Computed values

[binary-encounter-Bethe (BEB) theory on Hartree-Fock orbitals with an ωB97M-V threshold] gaseous Si(CH2Ph)F3, name: (benzyl)trifluorosilane (remark: this method missed its lab check): maximum total electron ionization cross section σ_max = 18.8 Å²
[hybrid DFT (HSE06)] h-BN (space group No. 194), complex formed by an interstitial hydrogen atom and a magnesium substitutional on boron (H_i–Mg_B), at the measured lattice, charge -1, spin 1/2, about Cs symmetry, nucleus: Mg with 4 N at 1.95 to 2.25 Å and 1 H at 2.07 Å, part of the defect, 2.36 Å from the atom with the most spin (remark: this charge is never the stable one): magnesium-25 quadrupole coupling constant eQV_zz/h = 16.4 MHz, asymmetry of the EFG tensor = 0.87, ∫(ρ↑ − ρ↓) dV over the atom's Voronoi cell = 0.181 electrons, l = 0 projected spin population in the atom's PAW sphere = 0.024 electrons, local p-channel spin population (PAW-sphere projection) = 0.025 electrons, d-projected spin magnetization within the atom's PAW sphere = 0.007 electrons
[r²SCAN + transition-state theory with a kT/h prefactor] Ge dangling bond backed by two Si and one Ge near the interface of SiO2 on relaxed Si0.25Ge0.75(001), 0.9 Å into the Si0.25Ge0.75 from interface 1, total charge 0, reaction: Ge• + H2O → Ge-OH + H (remark: one path at one site in one model; the released atom ends up bonded, not free; the products have a lower arrangement; not checked against measurements): log10 k_−1 (k_−1 in s⁻¹, reverse step, ZPE-corrected) at 125 °C = 8.0, log10 k_−1 (k_−1 in s⁻¹, reverse step, ZPE-corrected) at 400 °C = 10.2
[PBE0-D3(BJ) on r²SCAN+rVV10 geometries] amorphous phase of Na2Si2O5, reaction Na-O + NH3 → Na-NH2 + H-O of one molecule with one Na-O bond, a single bond of length 2.27 Å selected for low TS energy, target Na bound to 4 O, departing O bound to 1 Si plus 3 Na at 88°, 120° and 139° from the bond (remark: barely checked against measurements; a learned potential made the glass; other bonds change too; probably about 0.2 eV too low, to judge by coupled cluster on molecules; the search is unsure in glasses with a metal; includes a lasting rearrangement of the glass; a higher saddle may lie on the way): ETS (vs. free gas + empty glass) = 0.38 eV
[r²SCAN+rVV10] α-cristobalite SiO2(101) with 4.9 single silanols per nm², etch step (*O)3Si(OH) + HF(g) + NH3(g) → (*O)2SiF(OH) + *OH + NH3(g) (HF breaking the Si-O back bond, with NH3 as the proton's relay), 1.63 nm² cell (remark: this method missed its lab check on barriers; a barrierless path may exist; a higher saddle may lie on the way; the product is barely a minimum; the saddle covers only a later part of the step; the saddle covers only part of the step): reverse barrier from the adsorbed products = 0.00 eV
[HSE06-D3(BJ)//r²SCAN+rVV10] fluorinated MgO(111), with 13.1 F per nm², reaction Mg* + 2 F* + 2 CH4(g) → Mg vacancy + Mg(CH3)2(g) + 2 HF(g) at a top Mg atom (originally bonded to 3 O and 3 F), 1.22 nm² cell (remark: r2SCAN+rVV10 missed its lab check on which materials etch): net reaction energy per atom removed = 11.14 eV
[PBEsol on HSE06 geometries] Ga1 N1, palladium substitutional on gallium (Pd_Ga), charge +1, spin 1, about C3v symmetry, nucleus: N with 3 Ga at 1.94 to 1.98 Å and 1 Pd at 2.06 Å, 2.06 Å from the atom with the most spin, mean of 3 alike: isotropic part of the nitrogen-14 hyperfine tensor = 10.7 MHz, dipolar hyperfine coupling T of ¹⁴N (A∥ = A_iso + 2T) = 5.61 MHz, quadrupolar coupling constant CQ for nitrogen-14 = 1.37 MHz, ∫(ρ↑ − ρ↓) dV over the atom's Voronoi cell = 0.291 electrons
[CCSD(T)//ωB97X-D3(BJ)] gas-phase silyl group transfer between CoCl2 and SiHCl3 producing Co(SiCl3)Cl and HCl (remark: not checked against measurements; the saddle lies below the separated products; its basis overbinds saddles with such heavy atoms, so the barrier is probably too low): ΔH_act at 298 K (quartet PES, separated reactants as zero) = 131.4 kJ/mol
[PBE0-D3(BJ)/SMD//B3LYP-D4] aq. HO2⁻ oxidation of Si(OH)3-Si(SiH3)3 (Si-Si bond, Si cluster model), microsolvated by 3 additional H2O, c(etchant) = 1 mol/L, oxidation in multiple steps (remark: this method missed its lab check): Gibbs free energy barrier at 25 °C (largest rise from the reactants or any preceding minimum) = 49.6 kJ/mol, log10 of the per-bond transition state theory rate in s⁻¹ at 25 °C in 1 M etchant = 4.1
[r²SCAN+rVV10] zinc and silicon co-doped AlN, hexagonal BN-like polymorph with planarity enforced, 16.7% and 16.7% of cation sites respectively, film constrained in plane to the (0001) net of the wurtzite phase, equibiaxial strain +2%, alloy modeled by one Al32Zn8Si8N48 SQS: ECN(N) = 3.5, mean interatomic distance from N to its bonded neighbors = 1.845 Å
[RPBE//rev-vdW-DF2] surface reaction CH3CHCH2* → CH2CHCH2* + H* over PtSi(011), Si-terminated, axes b < a < c, with a preadsorbed Pt density of 12.7 per nm², surface cell area 1.58 nm² (remark: the surface itself rearranges; the layer rearranges into a lower form than its reference; the layer has a lower arrangement that the search missed; counts from the reactant's rearranged layer; the layer is metastable): reaction barrier measured from the adsorbed reactant = 0.79 eV
[DFT (r2SCAN)] interstitial H at the coincidence interface of tetragonal MoSi2(110) with β-Si3N4(0001), one solute atom per 0.53 nm², matched at 3:1 surface cells, rotated by 29.9°, Si3N4 strained by 3.1% and 2.8% (remark: this method missed its lab check; an idealized interface, with no sites tried inside the Si3N4; may not be fully relaxed; the fracture surfaces are metastable): Rice-Wang change in work of separation per solute atom, solute on the MoSi2 fracture surface (negative if embrittling) = 0.33 eV, solute effect on work of separation, ΔW_sep per unit area, solute on the MoSi2 cleavage surface = 0.10 J m⁻²